With r2SCAN meta-GGA, we obtain for AgMgHgAlO4 (P2/m) a calculated Kane energy parameter of the lowest vertical band-to-band transition of 0.87 eV.
Calculations on the sodium silver copper oxide Na₂AgCu₃O₆ (No. 12) with r²SCAN+U yield a theoretical density of 5.43 g/cm³, an energy above the lowest-energy combination of other phases of 33 meV atom⁻¹ and a density of states at the Fermi level of 0.07 per eV per atom.
Calculations on YAsO₃ (No. 14) with HSE06 hybrid DFT yield a calculated VBM–CBM gap of 4.83 eV.
With DD-RSH-CAM with spin-orbit coupling, we obtain for NaSi2As3 (Cc) an offset of the lowest direct gap above the band gap calculated with DD-RSH-CAM of 0.02 eV.
With r2SCAN meta-GGA, we obtain for the cesium zinc gallium antimonide Cs₄Zn₇Ga₃Sb₁₃ (No. 161) a B0 of 41 GPa.
Calculations on CaNbPd₆ intermetallic (No. 225) (spin-orbit: if heavy) with r2SCAN meta-GGA yield a r2SCAN electron-phonon resistivity at 300 K in the lowest-resistivity direction, including any SOC correction of 6.61 μΩ cm, a resistivity along the most resistive direction divided by that along the least resistive (r²SCAN, any spin-orbit correction included) of 1.00, a r2SCAN Ziman electron-phonon resistivity at 77 K, SOC-corrected where applicable of 1.09 μΩ cm, a (1/ρ)(dρ/dT) of the phonon-limited resistivity at 300 K in r2SCAN with any SOC correction of 0.357 % per K, a Drude relaxation time at 300 K (r2SCAN, with any spin-orbit correction) of 46.3 fs and a Drude plasma frequency from r2SCAN, SOC-corrected where applicable of 4.00 eV.
As measured, LiInS2 (Pna21) has a band gap of 3.57 eV (298 K). Calculations on LiInS₂ (lithium indium disulfide) (No. 166) with HSE06 hybrid DFT yield a calculated VBM–CBM gap of 2.63 eV.
With derived from displacements and Berry phases for the dielectric response (r²SCAN+U), we obtain for Na₆Cu₃Ti₂SnO₁₂ (No. 12) a lowest IR-active phonon frequency of 146 cm^-1.
With r²SCAN, for the best-conducting or the mean polarisation, we obtain for CdSc8Hf3Zr4N16 (R3m) a lowest plasmon excitation energy (polarization-averaged or polarized along the best-conducting direction) of 2.10 eV.
Calculations on ZnInAlO4 (Cmcm) with r2SCAN meta-GGA yield a lattice thermal conductivity κa at 300 K from r2SCAN BTE calculations of 14.29 W/(m·K), a lattice thermal cond. κ_latt ∥ b (T = 300 K, r2SCAN, Boltzmann eq.) of 16.20 W/(m·K), a c-axis lattice thermal conductivity at 300 K from the Boltzmann transport equation with r2SCAN of 20.78 W/(m·K), a Λ50 at 300 K (phonon BTE, r2SCAN) of 117.9 nm, an isotropic average of the lattice thermal conductivity tensor at 300 K without isotopic disorder (phonon Boltzmann equation, r2SCAN meta-GGA) of 17.36 W/(m·K) and a 4ph scattering rate Γ_4ph normalised by the total rate for heat-carrying modes at 300 K (BTE with r2SCAN force constants) of 8.0 %.
With r2SCAN meta-GGA, we obtain for the protactinium technetium germanide PaTcGe (No. 189) a shear modulus G of 57 GPa and a tensile modulus of 153 GPa.
With Boltzmann equation in r²SCAN+rVV10, with Cs's mass set to 204.4, we obtain for the cesium magnesium tin telluride Cs₂MgSnTe₄ (No. 121) (temperature: 300, mass of: Cs, mass: 204.4) an average lattice thermal conductivity at 300 K (BTE, r2SCAN) with the atomic mass of one element changed of 0.97 W/(m·K), a maximum directional κL at 300 K from the r2SCAN phonon Boltzmann transport equation with one element's mass modified of 1.45 W/(m·K), a lattice thermal conductivity along the least conductive direction at 300 K (BTE, r2SCAN, one element's atomic mass modified) of 0.72 W/(m·K), a r2SCAN-BTE phonon thermal conductivity anisotropy factor (highest/lowest direction) at 300 K after changing the atomic mass of one element of 2.01, a mean phonon thermal conductivity of the isotopically pure crystal at 300 K from the Boltzmann transport equation in r2SCAN, with the mass of one element altered of 0.98 W/(m·K) and a mean phonon Γ/ω at 300 K (r2SCAN BTE, atomic mass of one species altered) of 2.28 %.